First-principles data

Mg2CdZnS4 [I-42m] by DFT-PBEsol => bulk modulus 63 GPa
InSbS4 [I-4] by DFT-PBEsol => orientationally averaged effective hole mass (harmonic average) 0.532 m₀, shear modulus (VRH average) 7.73 GPa, aggregate Young's modulus Y (VRH) 19.43 GPa, elastic modulus C11 21.75 GPa, elastic modulus C12 3.00 GPa
KAuO2 [C2/m] by DFT (r2SCAN) => m_e* 0.90 m₀
HgCaO2 [P6_3/mmc, #194] by DFT-PBEsol (remark: without LO-TO splitting) => highest optical phonon frequency at Γ 726 1/cm
Fe3GeAl2 [P4/mmm, #123] by HSE03 (remark: doubtful: the cell isn't fully relaxed) => theoretical VBM–CBM gap 0.00 eV
InAgCa2S4 [Cm, #8] by DFT-PBEsol => lowest optical phonon frequency at Γ (imaginary shown as negative) 44.03 1/cm
Bi2Ca3Ba3SbH3 [R32, #155], pressure: 8 GPa by HSE03 => lowest optical phonon frequency at Γ (imaginary shown as negative) 48.04 1/cm
Zn2ZrAg [P4/mmm, #123] by PET-MAD-S 1.6 (machine-learned potential) => lowest optical phonon frequency at Γ (imaginary shown as negative) 114.7 1/cm
AlTa3B8 [P6/mmm, #191] by DFT (LDA) => DOS near E_F (about ±0.4 eV) 0.228 states/eV per atom
Y2ScIn3Se6 [C2/m] by MACE-MPA-0 (machine-learned potential) => shear sound speed (polycrystalline) 2.076 km s⁻¹, Debye temperature from elastic constants 224.9 K
SnHfS2Te2 [P3m1, #156] by HSE12s => DOS near E_F (about ±0.2 eV) 0.126 states/eV per atom
AlScYN3 [C2/m, #12] by DFT-PBEsol => ΔH_f -1.58 eV/atom